DFT results

crystal & symmetry & functional & volume per atom [Å^3/atom] \\
\hline
Tb2MnSe4 & Fd-3m & DFT (r2SCAN) & 27.9 \\